Computed values

crystal  system  method  remark  result
SiH4 adsorbed on α-cristobalite SiO2(101) with 4.9 F per nm²  coverage 0.61 per nm², intact  r2SCAN+rVV10  -  d_min(Si_ads···F_surf), nonbonded 3.31 Å; largest-magnitude change in Si-H bond length on adsorption (signed) 0.004 Å
a-HfO2 (6.7 OH/nm²)  reaction O-H* + Si(nPr)(OMe)3 → O-Si(nPr)(OMe)2* + MeOH (Si(nPr)(OMe)3 = trimethoxy(propyl)silane), 1.19 nm² cell  r2SCAN+rVV10  one patch of a glass that a learned potential made; other bonds change too  length of the new Si-O bond in the product 1.61 Å